Within r2SCAN, cleavage on the (001) plane of Ag3Sn (space group Pmmn) (D0a structure, axes b < c < a, cut between atomic planes 1.75 Å apart, with Ag and Sn outermost on both sides) is found to have a rigid decohesion energy at an opening of 0.15 Å of 0.037 J m-2, a rigid decohesion energy at an opening of 0.3 Å of 0.130 J m-2, a rigid decohesion energy at an opening of 0.45 Å of 0.251 J m-2, a rigid decohesion energy at an opening of 0.6 Å of 0.382 J m-2, a rigid decohesion energy at an opening of 0.8 Å of 0.557 J m-2 and a rigid decohesion energy at an opening of 1.05 Å of 0.756 J m-2.
Cleavage on the (100) plane of SiC (space group F-43m) (cut between atomic planes 1.09 Å apart, with Si outermost on one side and C on the other) was studied in r2SCAN, where its rigid decohesion energy at an opening of 0.15 Å equals 0.324 J m-2, its rigid decohesion energy at an opening of 0.3 Å equals 1.197 J m-2, its rigid decohesion energy at an opening of 0.45 Å equals 2.439 J m-2, its rigid decohesion energy at an opening of 0.54 Å equals 3.240 J m-2, its rigid decohesion energy at an opening of 0.6 Å equals 3.779 J m-2 and its rigid decohesion energy at an opening of 0.8 Å equals 5.502 J m-2.
Cleavage through a sheet of Si on Al sites in the (01-12) plane of Al2O3 (alumina) (space group R-3c) (corundum-type structure, 2.05 Si per nm² or 1 per 2 primitive cells of the plane, neutral cell, cut between atomic planes 1.35 Å apart, with O outermost on both sides) was studied in r2SCAN, where its rigid decohesion energy at an opening of 0.25 Å equals 0.592 J m-2, its rigid decohesion energy at an opening of 0.38 Å equals 1.109 J m-2, its rigid decohesion energy at an opening of 0.45 Å equals 1.392 J m-2, its rigid decohesion energy at an opening of 0.65 Å equals 2.148 J m-2, its rigid decohesion energy at an opening of 0.9 Å equals 2.906 J m-2 and its rigid decohesion energy at an opening of 1.4 Å equals 3.819 J m-2.
Within r2SCAN, cleavage through a sheet of Ag on Mo sites in the (100) plane of Mo (molybdenum) (space group Im-3m) (Ag areal density 2.52 nm⁻², i.e. 1 per 4 in-plane primitive cells, uncharged cell, interlayer spacing 1.58 Å at the cut) (remark: r2SCAN probably overstates the clean faces' magnetism) is found to have an energy per unit area to pull the two halves far apart without relaxation of 6.387 J m-2.
Cleavage through a sheet of Cr on Ta sites in the (10-10) plane of TaN (tantalum nitride) (space group P-6m2) (WC structure type, 2.95 Cr/nm² = 1 per 4 primitive 2D cells, no net cell charge, interplanar spacing at the cut 1.70 Å, terminations N and Ta on the two faces) was studied in r2SCAN (remark: r2SCAN probably overstates the clean faces' magnetism), where its rigid decohesion energy at an opening of 2.2 Å equals 5.455 J m-2 and its energy per unit area to pull the two halves far apart without relaxation equals 5.805 J m-2.
Within r2SCAN, cleavage through a sheet of Ge on Si sites in the (111) plane of Si (silicon) (space group Fd-3m) (1 Ge per primitive in-plane unit cell (planar density 7.8 × 10¹⁴ cm⁻²), electrically neutral cell, fracture plane between layers originally 2.36 Å apart) is found to have a rigid decohesion energy at an opening of 0.25 Å of 0.235 J m-2, a rigid decohesion energy at an opening of 0.45 Å of 0.605 J m-2, a rigid decohesion energy at an opening of 0.6 Å of 0.915 J m-2, a rigid decohesion energy at an opening of 0.65 Å of 1.019 J m-2, a rigid decohesion energy at an opening of 0.9 Å of 1.524 J m-2 and a rigid decohesion energy at an opening of 1.4 Å of 2.356 J m-2.
Cleavage on the (10-14) plane of AlN (aluminum nitride) (space group P63mc) (wz, cut across an interplanar spacing of 0.38 Å, Al outermost on each side) was studied in r2SCAN, where its rigid decohesion energy at an opening of 1.4 Å equals 5.861 J m-2, its rigid decohesion energy at an opening of 1.9 Å equals 6.978 J m-2, its rigid decohesion energy at an opening of 2.6 Å equals 7.674 J m-2 and its rigid decohesion energy at an opening of 3.6 Å equals 7.964 J m-2.
Cleavage through a sheet of Cr on Ru sites in the (0001) plane of Ru (ruthenium) (space group P63/mmc) (Cr areal density 3.95 nm⁻², i.e. 1 per 4 in-plane primitive cells, uncharged cell, interlayer spacing 2.13 Å at the cut) was studied in r2SCAN (remark: r2SCAN probably overstates the clean faces' magnetism), where its rigid decohesion energy at an opening of 2.2 Å equals 5.209 J m-2 and its energy per unit area to pull the two halves far apart without relaxation equals 5.727 J m-2.
Cleavage on the (110) plane of VAl3 (vanadium trialuminide) (space group I4/mmm) (D0₂₂-type, 1.32 Å plane spacing at the cut, a pure-Al and a mixed V-Al fracture face) was studied in r2SCAN (remark: r2SCAN probably overstates the clean faces' magnetism), where its rigid decohesion energy at an opening of 1.4 Å equals 3.000 J m-2, its rigid decohesion energy at an opening of 1.9 Å equals 3.518 J m-2, its rigid decohesion energy at an opening of 2.6 Å equals 3.847 J m-2, its rigid decohesion energy at an opening of 3.6 Å equals 4.028 J m-2 and its energy per unit area to pull the two halves far apart without relaxation equals 4.107 J m-2.